Simulation summary

Task: estimate the RPBE result for HoRh<sub>3</sub>C(100) (space group No. 221).
Answer: adsorption energy of N by RPBE -0.41 eV

Task: estimate the RPBE result for the (111) surface of ThNiC2 (space group Amm2).
Answer: adsorption energy of N by RPBE -1.69 eV

Task: estimate the RPBE result for the (011) surface of NdZn2 (space group Imma).
Answer: adsorption energy of N by RPBE -0.74 eV

Q: What does RPBE give for PrFe<sub>2</sub>Si<sub>2</sub>(001) (space group No. 139)?
A: The adsorption energy of N by RPBE is 0.25 eV.

Q: What does RPBE give for Sc<sub>2</sub>RhGa(110) (space group No. 225)?
A: The adsorption energy of N by RPBE is -1.14 eV.

Task: estimate the RPBE result for Y<sub>2</sub>Rh<sub>2</sub>Al(11-1) (space group No. 15).
Answer: adsorption energy of N by RPBE -1.19 eV

Q: What does RPBE give for Th<sub>2</sub>GaAs(110) (space group No. 123)?
A: The adsorption energy of N by RPBE is -1.00 eV.

Q: What does RPBE give for OsRh<sub>5</sub>P<sub>3</sub>(103) (space group No. 119)?
A: The adsorption energy of N by RPBE is -0.64 eV, the adsorption energy of O by RPBE is -0.41 eV and the adsorption energy of N less that of O by RPBE is -0.23 eV.

Q: What does RPBE give for Tm<sub>3</sub>Co<sub>11</sub>B<sub>4</sub>(0001) (space group No. 191)?
A: The adsorption energy of N by RPBE is -1.07 eV, the adsorption energy of O by RPBE is -1.18 eV and the adsorption energy of N less that of O by RPBE is 0.11 eV.